crystal; space group; functional; remark; energy relative to the composition-weighted average of Sr₄SbAsBr₂ and Sr₄BiSbBr₂ in their P21/m forms [meV/atom]
Sr₈BiSb₂AsBr₄; Pm, no. 6; TPSSh; doubtful: it includes the strain energy of another functional's geometry; 3.593